With r2SCAN+rVV10//rev-vdW-DF2, we obtain for the BN dissociation step (BN* → B* + N*) on IrSi(011) with Si termination in the b < a < c setting (remark: the same calculation in rev-vdW-DF2 missed its lab check) an activation energy from the adsorbed reactant of 2.96 eV.

Calculations on the dissociation of adsorbed CH3CH2C into adsorbed CH3CHC and H on the Al/Sc-terminated Al3Sc(111) surface with RPBE//rev-vdW-DF2 yield an activation energy from the adsorbed reactant of 0.55 eV.

Calculations on the cleavage of adsorbed TaNF3 into adsorbed TaF3 and one N adatom on the N-terminated (10-11) face of epsilon-TaN with optB88-vdW//rev-vdW-DF2 (remark: the same calculation in rev-vdW-DF2 missed its lab check) yield an activation energy from the adsorbed reactant of 3.98 eV.

Calculations on the reaction SiHI* → SiH* + I* on Si-terminated hexagonal MoSi2(10-11) with optB88-vdW//rev-vdW-DF2 (remark: the same calculation in rev-vdW-DF2 missed its lab check; the surface itself rearranges) yield an activation energy from the adsorbed reactant of 0.38 eV.